Task: estimate the r2SCAN meta-GGA result for the tetragonal GaZn2AgS4(100) surface (No. 121) (5.5-Å-thick slab).
Answer: E_vac − E_CBM 4.20 eV

Task: estimate the r2SCAN meta-GGA result for the (100) surface of CoPt2Ni (I4/mmm) (7.5 Å film).
Answer: surface energy σ 2.22 J/m^2

Q: What does DFT-LDA give for trigonal ordered Ge1.75Si0.25C (No. 156)?
A: The D(E) averaged from about 0.4 eV below to about 0.4 eV above EF is 0.180 states/eV per atom.

Q: What does HSE06 hybrid DFT give for the tetragonal CrLuO4(110) surface (No. 141) (7.4-Å-thick slab) (remark: doubtful: the run may have ended in a false, metastable or unconverged electronic or spin state)?
A: The theoretical bandgap energy is 0.00 eV.

Q: What does r2SCAN+SOC give for the tetragonal Ir3Ru(110) surface (No. 123) (9.5-Å-thick slab) (remark: doubtful)?
A: The D(E) averaged from about 0.2 eV below to about 0.2 eV above EF is 1.034 states/eV per atom.

Task: estimate the PET-OMAD-S (machine-learned potential) result for cubic AuPtCaSr (No. 216).
Answer: longitudinal wave speed cL in a polycrystal 3.062 km s⁻¹, polycrystalline transverse sound velocity 1.533 km s⁻¹ and elastic-constant Debye temperature TD 179.4 K

Task: estimate the HISS result for monoclinic SbTeI (No. 12).
Answer: theoretical largest gap near EF 1.395 eV and theoretical ε(lowest unoccupied) − ε(highest occupied) 1.395 eV
Experimentally, SbTeI (phase not stated) has an optical gap of 1.28 eV (in the basal plane, light polarised E perpendicular to c).

Task: estimate the DFT (PBEsol) result for Pr_Cd⁰ in cubic CdNi4Pr (No. 216) (24-atom host supercell, chemical potentials taken from the elemental phases).
Answer: formation enthalpy -0.47 eV

Q: What does HSE06 hybrid DFT give for a neutral Sb vacancy in a sheet of GaAl3N3Sb (32-atom cell, from the pure elements) (remark: doubtful: it includes the strain energy of another functional's geometry)?
A: The formation enthalpy is 0.20 eV.

Q: What does r2SCAN+rVV10 give for the tetragonal Al3CoRhIr(110) surface (No. 99) (4.2-Å-thick slab) (remark: doubtful: the k-mesh, or the interpolation on it, may be too coarse)?
A: The E_vac − EF is 4.87 eV.

Task: estimate the DFT (PBEsol) result for MgScS2 (R-3m).
Answer: D(E) averaged from about 0.4 eV below to about 0.4 eV above EF 0.419 states/eV per atom

Q: What does r2SCAN meta-GGA give for tetragonal Sn2IrRhBa (No. 119)?
A: The a-axis length is 4.486 Å, the cell parameter along the c axis is 12.03 Å, the density is 9.192 g/cc, the mean NN distance is 2.808 Å and the closest atom–atom distance is 2.614 Å.

Q: What does DFT (PBEsol) give for Pb_Al in tetragonal AlZn2LiO4 (No. 121) (substituted fraction x = 1/5)?
A: The total magnetic moment per cell is 0.926 μB and the maximum local spin moment is 0.144 μB.

Task: estimate the HSE06 hybrid DFT result for CaAu2In (P63/mmc).
Answer: D(E) averaged from about 0.4 eV below to about 0.4 eV above EF 0.317 states/eV per atom

Q: What does vdW-DF-cx give for the orthorhombic SrHN(010) surface (No. 62) (5.8-Å-thick slab) (remark: doubtful: it includes the strain energy of another functional's geometry)?
A: The surface energy σ is 0.99 J/m^2.

Task: estimate the HSE06 hybrid DFT result for Va_Sb⁰ (site 1 of 5) in triclinic Al4In2PSb5 (No. 1) (supercell size: 24 atoms).
Answer: theoretical largest gap near EF 0.402 eV and theoretical ε(lowest unoccupied) − ε(highest occupied) 0.000 eV

Q: What does DFT (PBEsol) give for orthorhombic Cu2SiSeTe2 (No. 36) (remark: doubtful: the gap is so narrow that the bands may be inverted)?
A: The average electron effective mass is 0.39 m_0.

Q: What does MS1 give for monoclinic MgSe (No. 8)?
A: The volume per atom is 26.6 Å³ per atom.

Q: What does DFT-LDA give for the tetragonal Pd3FeTi4(110) surface (No. 123) (6.0-Å-thick slab)?
A: The D(E) averaged from about 0.2 eV below to about 0.2 eV above EF is 1.059 states/eV per atom.

Task: estimate the r2SCAN+SOC result for the (110) surface of Ba2Se3 (I41md) (12.8 Å film) (remark: doubtful: it includes the strain energy of another functional's geometry).
Answer: surface energy σ 0.39 J/m^2

Task: estimate the r2SCAN meta-GGA result for Cl_N (site 3 of 4) in trigonal W3Ta3C2N4 (No. 156) (substituted fraction x = 1/16).
Answer: a-axis length 2.936 Å, cell parameter along the c axis 17.27 Å, average bond length at the dopant site (6 nearest neighbors) 2.326 Å and per-atom volume change ΔV/V0 1.773 %

Q: What does TM give for the trigonal In2CuNiPd(11-20) surface (No. 156) (8.6-Å-thick slab) (remark: doubtful)?
A: The D(E) averaged from about 0.2 eV below to about 0.2 eV above EF is 0.579 states/eV per atom.

Task: estimate the HSE06 hybrid DFT result for Cu_Au in cubic ZnAuLaCa (No. 216) (substituted fraction x = 1/8).
Answer: energy of substitution 1.37 eV

Q: What does HSE06 hybrid DFT give for monoclinic Zn2BeTe2Se (No. 8)?
A: The density is 5.281 g/cc, the mean NN distance is 2.465 Å, the a-axis length is 21.49 Å, the cell length b is 4.123 Å, the cell parameter along the c axis is 7.129 Å and the conventional unit-cell parameter β is 109.3 degrees.